Computed values

Calculations on a sheet of GeS with rVV10 yield a lowest zone-centre optic mode frequency (negative when imaginary) of 85.80 cm^-1.
With GFN1-xTB (tight binding), we obtain for HfV4N5 (#71) a lowest zone-centre optic mode frequency (negative when imaginary) of 65.29 cm^-1.
Calculations on ordered ZnS0.5Se0.5 (#156) with GGA-PBEsol yield a lowest zone-centre optic mode frequency (negative when imaginary) of 29.89 cm^-1, a direction-averaged optical dielectric constant of 6.709 and a direction-averaged n(0) of 2.590.
Calculations on BaCaNb2O6 (#123) (under +1.8% shear between [001] and [110]) with GGA-PBE yield a theoretical VBM–CBM gap of 0.00 eV.